* monoclinic WMoS2Se2 (space group P2/m), 2D form, 3 layers: r2SCAN+D3(BJ) (remark: doubtful) electron affinity 4.53 eV
* tetragonal NiCu6Al (space group P4/mmm), substitutional Au impurity at the Cu site (Au_Cu) (next to 2 Al, 8 Cu and 2 Ni), 1 in 24: SG4 (remark: doubtful: it includes the strain energy of another functional's geometry) substitution energy -0.06 eV